First-principles data

We ran a symmetry test for piezoelectricity on MgMo2O4 (space group Fd-3m) and found that its maximum piezoelectric energy-harvesting FOM (e31,f)²/(ε_0ε_r) is 0.0 GPa, its hydrostatic piezoelectric coefficient d_h is 0.0 pC/N, its largest shear piezoelectric strain constant is 0.0 pC/N and its max. thickness-shear k² is 0.0 %.